DFT results

[r²SCAN] cubic intermetallic CaLaZnAl [F-43m, #216]: formation enthalpy = -0.33 eV atom⁻¹
[r²SCAN] orthorhombic molybdenum cobalt germanide MoCo2Ge3 [Pmc21, #26]: formation enthalpy = -0.03 eV atom⁻¹
[r2SCAN+rVV10] Sn4SF6 [Cmc21]: formation enthalpy = -2.03 eV atom⁻¹
[r²SCAN] tetragonal intermetallic Ta2NbPd [P4/mmm, #123]: formation enthalpy = -0.12 eV atom⁻¹
[r²SCAN] hexagonal intermetallic RhIrCu [P63mc, #186]: formation enthalpy = 0.06 eV atom⁻¹
[r2SCAN+rVV10] triclinic C22H22N4 [P-1, #2]: formation enthalpy = 0.00 eV atom⁻¹
[r²SCAN] Y2In2Al [P4/mbm]: formation enthalpy = -0.53 eV atom⁻¹
[r2SCAN+rVV10] MgPuI4 [P2/m]: formation enthalpy = -1.27 eV atom⁻¹
[r2SCAN+rVV10] caledonite (Pb5Cu2(CO3)(SO4)3(OH)6): formation enthalpy = -1.39 eV atom⁻¹
[r2SCAN+rVV10] tetragonal rubidium potassium tantalum telluride RbK2TaTe4 [I-42m, #121]: formation enthalpy = -0.93 eV atom⁻¹
[r²SCAN] trigonal intermetallic Rh3In2Sn [P-3m1, #164]: formation enthalpy = -0.45 eV atom⁻¹
[r²SCAN] orthorhombic intermetallic Sc2Zn2Al [Immm, #71]: formation enthalpy = -0.37 eV atom⁻¹
[r2SCAN+rVV10] triclinic C4H10Al3FNO13P3 [P-1, #2]: formation enthalpy = -1.71 eV atom⁻¹
[r²SCAN] monoclinic lanthanum thulium indium oxide La2TmInO6 [P21/c, #14]: formation enthalpy = -3.33 eV atom⁻¹
[r2SCAN+rVV10] orthorhombic Na3IBr2 [Immm, #71]: formation enthalpy = -1.68 eV atom⁻¹
[r²SCAN] cubic rubidium sodium silver fluoride Rb2NaAgF6 [Fm-3m, #225]: formation enthalpy = -2.37 eV atom⁻¹
[r²SCAN] Ba2PdInO6 [Fm-3m]: formation enthalpy = -1.83 eV atom⁻¹
[r2SCAN+rVV10] K3NpSe4 [P2/c]: formation enthalpy = -1.45 eV atom⁻¹
[r²SCAN] PaPu4O10 [I4/m]: formation enthalpy = -3.72 eV atom⁻¹
[r²SCAN] SrTiV2O8 [C2/c]: formation enthalpy = -2.96 eV atom⁻¹
[r²SCAN] orthorhombic intermetallic Mg2ZnSn2 [Ibam, #72]: formation enthalpy = -0.03 eV atom⁻¹
[r2SCAN+U] monoclinic cesium iron indium fluoride CsFeInF6 [C2, #5]: formation enthalpy = -2.79 eV atom⁻¹
[r2SCAN+rVV10] rhombohedral cesium thallium scandium bromide CsTlSc2Br8 [R-3, #148]: formation enthalpy = -1.72 eV atom⁻¹
[r2SCAN+rVV10] triclinic RbSbH2Cl8 [P-1, #2]: formation enthalpy = -1.09 eV atom⁻¹
[r2SCAN+rVV10] monoclinic C2H7NS [Cc, #9]: formation enthalpy = -0.20 eV atom⁻¹
[r²SCAN] cubic intermetallic Ni4AgIn [F-43m, #216]: formation enthalpy = 0.05 eV atom⁻¹
[r²SCAN] Li2PbSiS4 [I-42m]: formation enthalpy = -1.09 eV atom⁻¹
[r²SCAN] tetragonal sodium thallium fluoride NaTlF4 [P4/mmm, #123]: formation enthalpy = -2.38 eV atom⁻¹
[r²SCAN] cubic intermetallic ZrNiPtAl [F-43m, #216]: formation enthalpy = -0.84 eV atom⁻¹
[r²SCAN] orthorhombic intermetallic CuIn3 [Pnma, #62]: formation enthalpy = 0.02 eV atom⁻¹
[r²SCAN] Sr5Rh2Zn5 [C2/m]: formation enthalpy = -0.28 eV atom⁻¹
[r²SCAN] tetragonal lithium calcium protactinium sulfide Li2CaPaS4 [I-4m2, #119]: formation enthalpy = -1.88 eV atom⁻¹